Computed values

crystal	case	theory	remark	result
homogeneous gas-phase reaction of the Ti(N(CH3)2)4 precursor with SiH4 (silylated product Ti(N(CH3)2)3(SiH3), byproduct HN(CH3)2)	-	r2SCAN-D4//ωB97X-D3(BJ)	not checked against measurements	enthalpic barrier at 298 K from infinitely separated reactants along the singlet reaction path 115.6 kJ mol⁻¹
the gas-phase reaction Hf(CH3)2Cp2 + SiH3OH → Hf(OSiH3)(CH3)2Cp + CpH	second reactant: a molecular model of a lone silanol, in its smallest model; surface modeled: silica	PW6B95-D3(BJ)//ωB97X-D3(BJ)	not checked against measurements; part of the path wasn't followed, so the barrier may be higher	enthalpic barrier at 298 K from infinitely separated reactants along the singlet reaction path 74.2 kJ mol⁻¹
gas-phase reaction Hf(CH3O)(MeCp)2(CH3) + SiH3NHSiH3 → Hf(N(SiH3)2)(CH3O)(MeCp)(CH3) + MeCpH	second reactant: a molecular model of an imide bridge; surface modeled: silicon nitride; MeCpH: 1-methylcyclopentadiene	ωB97M-V//ωB97X-D3(BJ)	not checked against measurements	enthalpic barrier at 298 K from infinitely separated reactants along the singlet reaction path 112.8 kJ mol⁻¹
gas-phase reaction Ti(NEtMe)4 + NH3 → Ti(NH2)(NEtMe)3 + HNEtMe	-	PBE0-D3(BJ)	not checked against measurements; the barrier from the reactants' complex may be much higher	enthalpy of activation at 298 K (one step, relative to separated reactants) 45.6 kJ mol⁻¹; entropy of activation at 298 K and 1 bar (elementary step, from separated reactants) -182 J/(mol K)
the gas-phase reaction ZnMe(OiPr) → ZnMe(OH) + propene	-	r2SCAN-D4//PBE0-D3(BJ)	not checked against measurements	ΔH‡ (298 K), one step 237.5 kJ mol⁻¹
gas-phase reaction SeH(OH) → Se + H2O	-	ωB97M-V//PBE0-D3(BJ)	not checked against measurements; the products need a change of spin	ΔH‡ (298 K), one step 177.5 kJ mol⁻¹; Gibbs free energy of activation at 298 K and 1 bar (one step) 178 kJ mol⁻¹; Gibbs free energy of activation at 500 K and 1 bar (one step) 179 kJ mol⁻¹; Gibbs free energy of activation at 700 K and 1 bar (one step) 180 kJ mol⁻¹
gas-phase ligand exchange between SiCl4 and SiH(CH3)3 to form SiHCl3 and SiCl(CH3)3	-	ωB97M-V//ωB97X-D3(BJ)	not checked against measurements	enthalpic barrier at 298 K from infinitely separated reactants along the singlet reaction path 164.7 kJ mol⁻¹
the gas-phase oxygen transfer WO2Cl2 + CO → WOCl2 + CO2	-	CCSD(T)//ωB97X-D3(BJ)	the same calculation in ωB97M-V missed its lab check on activation energies; strong spin-orbit coupling is left out; its basis overbinds saddles with such heavy atoms, so the barrier is probably too low	enthalpy of activation at 298 K (triplet pathway, from separated reactants) 323.8 kJ mol⁻¹
gas-phase reaction MoEt6 → MoHEt5 + C2H4	-	CCSD(T)//PBE0-D3(BJ)	not checked against measurements	ΔH‡ (298 K), one step 84.2 kJ mol⁻¹
gas-phase reaction BiH2(NEt2) → BiH + HNEt2	-	ωB97M-V//PBE0-D3(BJ) in PySCF	not checked against measurements; the products need a change of spin	ΔH‡ (298 K), one step 135.1 kJ mol⁻¹
gas-phase conversion of Ir(CH2CHCH2)(CO)3 to IrCl(CO)3 via protonolysis by HCl with release of CH3CHCH2	-	r2SCAN-D4//ωB97X-D3(BJ)	the same calculation in ωB97M-V missed its lab check on activation energies; part of the path wasn't followed, so the barrier may be higher	enthalpic barrier at 298 K from infinitely separated reactants along the singlet reaction path 15.5 kJ mol⁻¹
gas-phase reaction Nb((CH3)3CN)(N(CH3)2)3 → NbH((CH3)3CN)(N(CH3)2)2 + CH3NCH2	-	ωB97M-V//PBE0-D3(BJ)	this method missed its lab check on main-group barriers; the saddle lies below the separated products	enthalpy of activation at 298 K for a single step 170.5 kJ mol⁻¹
gas-phase reaction SiCl3(CH2CH2CH3) + cyclo[OSiH2OSiH2OSiH2OSiH2] → SiCl2(CH2CH2CH3)(OSiH2OSiH2OSiH2OSiH2Cl)	second reactant: a molecular model of a siloxane ring of four Si; surface modeled: silica	PBE0-D3(BJ)//ωB97X-D3(BJ)	not checked against measurements; part of the path wasn't followed, so the barrier may be higher	enthalpic barrier at 298 K from infinitely separated reactants along the singlet reaction path 99.9 kJ mol⁻¹
MoOCl3 + SiH4 → MoH(SiH3O)Cl3 (addition, gas phase)	-	ωB97M-V//ωB97X-D3(BJ)	not checked against measurements	activation enthalpy ΔH‡ at 298 K for the doublet pathway from isolated reactants 69.9 kJ mol⁻¹
gas-phase reaction Si(NCO)4 + H2O → Si(NCO)3(OH) + HNCO	-	ωB97M(2)//PBE0-D3(BJ)	not checked against measurements; the barrier from the reactants' complex may be much higher	enthalpy of activation at 298 K (one step, relative to separated reactants) 106.8 kJ mol⁻¹
the gas-phase reaction HfCp(NMe2)3 → HfCpH(NMe2)2 + MeN=CH2	-	ωB97M-V//PBE0-D3(BJ)	not checked against measurements	ΔH‡ (298 K), one step 184.9 kJ mol⁻¹; Gibbs free energy of activation at 298 K and 1 bar (one step) 192 kJ mol⁻¹; Gibbs free energy of activation at 500 K and 1 bar (one step) 195 kJ mol⁻¹; Gibbs free energy of activation at 700 K and 1 bar (one step) 198 kJ mol⁻¹
gas-phase reaction SiCl3(OMe) → SiHCl3 + HCHO	-	PBE0-D3(BJ)	not checked against measurements	ΔH‡ (298 K), one step 327.2 kJ mol⁻¹; ΔS^‡ for one step at 298 K, 1 bar -12 J/(mol K)
gas-phase reaction TiEt4 + HF → TiEt3F + C2H6	-	r2SCAN-D4//ωB97M-V	not checked against measurements; the reactants first form a complex; the barrier from the reactants' complex may be much higher	enthalpy of activation at 298 K (one step, relative to separated reactants) -21.3 kJ mol⁻¹
the gas-phase abstraction WF5 + H → WF4 + HF	-	ωB97M-V//ωB97X-D3(BJ)	this method missed its lab check on activation energies; spin-contaminated; strong spin-orbit coupling is left out	enthalpic barrier at 298 K from infinitely separated reactants along the singlet reaction path 62.5 kJ mol⁻¹
gas-phase conversion of SiH4 to SiH3I via protonolysis by HI with release of H2	-	r2SCAN-D4//ωB97X-D3(BJ)	the same calculation in ωB97M-V missed its lab check on activation energies	enthalpic barrier at 298 K from infinitely separated reactants along the singlet reaction path 137.7 kJ mol⁻¹
the gas-phase oxidative addition Ru(CH3)Cp(CO) + NH3 → RuH(CH3)(NH2)Cp(CO)	-	PBE0-D3(BJ)//ωB97X-D3(BJ)	the same calculation in ωB97M-V missed its lab check on activation energies	enthalpic barrier at 298 K from infinitely separated reactants along the singlet reaction path 35.0 kJ mol⁻¹
the gas-phase reaction GeBr4 + H2O → GeBr3(OH) + HBr	-	ωB97M(2)//PBE0-D3(BJ)	not checked against measurements; the barrier from the reactants' complex may be much higher	enthalpy of activation at 298 K (one step, relative to separated reactants) 99.4 kJ mol⁻¹
the gas-phase oxidative addition IrH(CO)3 + HCl → IrH2Cl(CO)3	-	PW6B95-D3(BJ)//ωB97X-D3(BJ)	the same calculation in ωB97M-V missed its lab check on activation energies	enthalpic barrier at 298 K from infinitely separated reactants along the singlet reaction path 44.3 kJ mol⁻¹
gas-phase reaction HfCpCl3 + cyclo[OSiH2OSiH2] → Hf(OSiH2OSiH2Cl)CpCl2	second reactant: a molecular model of a siloxane ring of two Si; surface modeled: silica	PBE0-D3(BJ)//ωB97X-D3(BJ)	not checked against measurements	enthalpic barrier at 298 K from infinitely separated reactants along the singlet reaction path -40.2 kJ mol⁻¹